First-principles data

PET-OMat-S (machine-learned potential) gives Ti2MoIr3Si3 in Amm2, orthorhombic a volume of 14.5 Å³/atom.

HSE06 gives BaYSe2H in P4/mmm, tetragonal a calculated band gap of 2.39 eV.

N12 predicts that substitutional Sn on the As site (next to 1 Al, 1 Ga and 2 In) in InGaAlAs3 in C2, monoclinic (1 out of 18) has a calculated gap between filled and empty levels of 0.000 eV.

r²SCAN+D3(BJ) predicts that substitutional Ge on the Al site (site 2 of 2) in Ga4Al4PAs7 in R3, rhombohedral (1 out of 8) has a substitution energy of 1.45 eV.

r2SCAN predicts that a neutral Cs interstitial in Cs2MgCdP2 in P-4m2 (24-atom cell) has a largest shift of a host atom of 0.576 Å.

PET-OMat-S (machine-learned potential) gives alpha-Rb2Te a volume of 48.0 Å³/atom.

OFR2 gives a neutral Pt-on-Ag antisite (next to 5 Ag and 7 Pt) in Pt7Ag5 in Pmm2, orthorhombic (supercell size: 36 atoms) a density of states within about 0.4 eV of the Fermi level of 0.815 states/eV per atom.

SCAN+rVV10 predicts that CaO2(001) surface in Immm, orthorhombic (thickness t = 6.8 Å) (remark: doubtful: it includes the strain energy of another functional's geometry) has a surface energy of 0.95 J/m2.

PBEsol gives a neutral Al vacancy in a sheet of AlOCl (24-atom cell, from the pure elements) a defect formation energy of 10.29 eV.

r2SCAN gives the neutral Se self-interstitial in CdHgZn6Se8 in P-42m, tetragonal (supercell size: 32 atoms) a largest shift of a host atom of 1.177 Å.

HSE06 gives Pb8Se3S3 in C2/m, monoclinic a volume of 28.5 Å³/atom.

TM gives W3Cr2 in P4/mmm, tetragonal a density of states within about 0.2 eV of the Fermi level of 0.546 states/eV per atom.

HSE06 gives a neutral missing Br atom in CsSrBiBr6 in P312, trigonal (27-atom cell, chemical potentials of the pure elements) a defect formation energy of 2.60 eV.

vdW-DF-cx predicts that Mg2ZnS2Se(110) surface in Cmc21, orthorhombic (thickness t = 18.0 Å) has an ionization energy of 6.39 eV.

PBEsol gives Sc3GaO(110) surface in Cmcm, orthorhombic (thickness t = 12.7 Å) a surface energy of 1.55 J/m2.

HSE03 predicts that LaCo2Ga5(010) surface in Immm, orthorhombic (thickness t = 10.2 Å) has a work function of 3.92 eV.